DFT results

crystal & system & method & remark & mean ΔE$_{rxn}$ from zero up to this coverage [eV] \\
\hline
initially bare Cu(110), after adsorbing 1.4 F per nm² & reaction F(g) → F(surface), 0.72 nm² cell & RPBE//r2SCAN+rVV10 & r2SCAN+rVV10 missed its lab check & -3.86 \\